Calculations on ZrPtGe4 (P2/m) with r2SCAN meta-GGA (remark: doubtful: it relaxed to a cell whose proportions differ from the given one's by over 8%) yield a V/N of 19 A^3/atom. With DFT-LDA, we obtain for hexagonal RbAs$_{4}$N$_{3}$O$_{6}$ (P6/mmm, no. 191) a calculated band gap E$_{g}$ of 2.9 eV.